Calculated properties

Task: estimate the DFT (r2SCAN) result for a film, in (010) orientation, of VRh₅ (thickness ~11 Å, Ru replacing the outermost Rh atoms).
Answer: work function 4.67 eV

Q: What does hybrid DFT (HSE06) give for the (100) surface of Ni2ZrGe2 (P4/nmm) (7.6 Å film) (remark: doubtful: it includes the strain energy of another functional's geometry)?
A: The E_surf is 1.63 J m⁻².

Task: estimate the v2-sregTM result for BaMg₂LaCo (P4/mmm).
Answer: density of states within about 0.4 eV of the Fermi energy 0.747 states/eV per atom

Task: estimate the hybrid DFT (HSE06) result for the (11-20) surface plane of IrCo₄Ag₃ (P3m1) (5.3 Å slab).
Answer: magnetic moment per atom 1.11 μ_B/atom